Calculated properties

1. monoclinic HfO2, In dopant on a Hf site neighboring a Si dopant on a Hf site (InHf–SiHf), charge 0, spin 1/2, about C1 symmetry, nucleus: Hf with 7 O at 2.05 to 2.23 Å, 3.1 Å from the atom with the most spin: DD-PBE0 on HSE06 geometries (remark: a lower, rearranged state exists) Voronoi atomic spin population ρ -0.004 electrons
2. 4H-SiC in P63mc, Si on C's site next to vanadium (V, which isn't a vacancy) on Si's site, 4H polytype, charge -1, spin 1, on the quasi-cubic site of C and the quasi-cubic site of Si, about C3v symmetry, nucleus: Si with 3 C at 1.88 to 1.89 Å and 1 Si at 2.17 Å, 3.78 Å from the atom with the most spin, mean of 3 alike: r2SCAN on HSE06 geometries Voronoi atomic spin population ρ 0.011 electrons